Q: What does r2SCAN ΔSCF on r2SCAN+rVV10 geometries give for a Pt atom (bonded to 8 C) of intact adsorbed Pt(MeCp)Me3 on hydroxylated m-ZrO2(-111) at a bridging OH coverage of 4.5 nm⁻² (coverage 0.75 per nm²) (remark: not checked against measurements; less sure for a transition metal in a compound)?
A: The core-level Pt 4f7/2 binding-energy shift (relative to Pt bonded to 8 C in gaseous Pt(MeCp)Me3) is -0.62 eV, the initial-state part of the Pt 4f7/2 shift (relative to Pt bonded to 8 C in gaseous Pt(MeCp)Me3) is 0.26 eV and the final-state (screening) part of the Pt 4f7/2 shift (relative to Pt bonded to 8 C in gaseous Pt(MeCp)Me3) is -0.88 eV.